Calculated properties

PET-OMat-S (machine-learned potential) run on CrGa3 intermetallic (I4/mmm) (remark: not the ground state) finished: shear modulus (Hill average) = 30.47 GPa, Young's modulus (Hill average) = 80.60 GPa, elastic constant C11 = 133.8 GPa, elastic constant C12 = 53.89 GPa, elastic constant C13 = 49.01 GPa, elastic constant C33 = 112.5 GPa
PET-OMat-S (machine-learned potential) run on potassium scandium bromide KSc2Br6 (P-31m) finished: formation energy = -1.83 eV per atom
TM run on americium oxybromide (AmOBr), 2D sheet, biaxial in-plane strain ε = +2.25% (remark: doubtful) finished: work function = 5.27 eV
GGA-PBEsol run on AuAg2 intermetallic (Immm) finished: volume = 16.7 Å³ per atom